HfMoTi2N4 (space group #25) by HSE06 => density of states within about 0.2 eV of the Fermi level 0.247 states/eV per atom
Mn2B2Si (space group #65), biaxially strained by -1.6% in the (001) plane by r²SCAN => density of states within about 0.2 eV of the Fermi level 0.366 states/eV per atom, energy relative to the unstrained cell 9.514 meV/atom, mean in-plane stress, positive in tension -11.61 GPa